With RPBE, we obtain for substitutional Si–V_Al pair diffusion along the Σ3 (111)[1-10] symmetric tilt grain boundary in CsCl-type IrAl (remark: not checked against measurements) an energy change on moving the defect from bulk IrAl to the boundary (negative if energetically favourable) of 0.67 eV.
With r2SCAN, we obtain for diffusion of the interstitial N along the coincidence interface of IrAl(110) with O-terminated α-quartz SiO2(0001) (matched at 10:6 surface cells, rotated by 0°, SiO2 strained by 1.4% and -0.6%) (remark: this method missed its lab check; an idealized interface) an energy change on moving the defect from bulk IrAl to the boundary (negative if energetically favourable) of -3.56 eV.